Calculated properties

r²SCAN run on Ni₂₆IrPt₄AuGe₃₀BSb [Pm] finished: heat of formation = -0.25 eV atom⁻¹
r²SCAN+rVV10 run on Cs7In7Al2S16 [P1] finished: elastic shear modulus = 12 GPa, Young's modulus E = 31 GPa
r²SCAN run on LaPt₂Si₂ [P4/nmm] finished: mean atomic volume = 18.3 A^3/atom
r²SCAN run on Li₂MgZn₄TiS₈ [P4̄] finished: net magnetic moment μ = 0.00 μB per atom
r²SCAN+rVV10 run on AgSn4Se5 [I4/m] finished: bulk modulus = 60 GPa
r²SCAN run on Cu₄Al₃(1 1 0) surface [Cmcm] finished: surface formation energy = 1.32 J m-2
r²SCAN run on W₃ReC₄ [P6̄m2] finished: heat of formation = -0.13 eV atom⁻¹
r²SCAN run on Cu2In3Sn [Fmm2] finished: elastic shear modulus = 35 GPa, Young's modulus E = 91 GPa